{"formula": "m-ZrO2", "case": "Ni-for-Zr substitution, charge +2, spin 1, about C1 symmetry, nucleus: O with 3 Zr at 2.15 to 2.23 Å, 2.57 Å from the atom with the most spin", "xc": "r²SCAN on HSE06 geometries", "remark": "a lower, rearranged state exists; in a test radical the isotropic part was over 25% off the all-electron value", "¹⁷O A_iso [MHz]": -44.9, "uniaxial hyperfine constant b of the oxygen-17 nucleus (A∥ = a + 2b) [MHz]": -54.9}
{"formula": "monoclinic HfO2", "case": "W–vacancy complex (W_Hf–V_O), charge -1, spin 3/2, on the O site with 3 Hf at a mean 2.08 Å, about C1 symmetry, nucleus: O with 1 W at 2.13 Å and 3 Hf at 2.13 to 2.21 Å, 2.13 Å from the atom with the most spin", "xc": "r²SCAN on HSE06 geometries", "remark": "in a test radical the isotropic part was over 25% off the all-electron value", "¹⁷O A_iso [MHz]": -6.66, "uniaxial hyperfine constant b of the oxygen-17 nucleus (A∥ = a + 2b) [MHz]": 2.49}